DFT results

HSE06 ΔSCF on r²SCAN+rVV10 geometries predicts that a C atom (bonded to 3 C and La; one of 3 alike) of intact adsorbed La(iPrCp)3 on α-cristobalite SiO2(101) with 4.9 single silanols per nm² (coverage 0.61 per nm²) (remark: its lab check passed, but had no case like this; less sure, as electrons probably drifted into a level that the hole pulls down) has a C 1s binding energy (referenced to the vacuum level of the adsorbate-free surface, calibrated to one measured line) of 289.03 eV.

optB88-vdW//rev-vdW-DF2 gives Si atom adsorbed on Ru(0001) at a F precoverage of 11.8 nm⁻² (1.02 nm² of surface per periodic cell) (remark: the same calculation in rev-vdW-DF2 missed its lab check on clean surfaces) a formation energy referenced to gas-phase SiH4 and H2 of -0.16 eV and a change in adsorption energy relative to the clean surface (positive = weaker binding) of 0.97 eV.

r²SCAN with semicore states gives an O atom (bonded to 1 Ga and 2 Zn at 1.81 to 1.91 Å) in amorphous InGaZnO4 of low density (4.75 g/cm³) (defect-free, quenched sample 7) (remark: such values missed their lab check; a learned potential made the glass) a ¹⁷O C_Q of 5.60 MHz.

r²SCAN+rVV10 gives Ni lattice-matched in-plane to an Ta(110) substrate (2 monolayers) a work function, φ of 4.15 eV, a d_min(first layer–Ta_sub) of 2.52 Å, a net Bader charge per atom of the first layer of -0.45 e, an unsigned Hirshfeld spin moment per atom in the outermost layer of 1.07 Bohr magnetons and an εd − EF (top layer) of -1.79 eV.